First-principles data

compound & space group & functional & result & expt. \\
\hline
BiInTe$_{2}$ & R-3m & r2SCAN & volume 33.7 Å³/atom & - \\
Mg$_{4}$HgS$_{5}$ & R3m & DD-r²SCANH with spin-orbit coupling & calculated band gap 3.01 eV & - \\
monticellite (calcium magnesium orthosilicate) & - & r2SCAN & density 3.06 g/cm³; energy above competing phases -14 meV/atom; cohesive energy 6.05 eV/atom & density = 3.046 g/cm³ (monticellite, 298 K) \\
Li$_{6}$MgAl$_{2}$ & R-3m & r2SCAN & density 1.28 g/cm³; energy above competing phases 15 meV/atom; cohesive energy 2.15 eV/atom; states at Fermi level 0.29 per eV per atom & - \\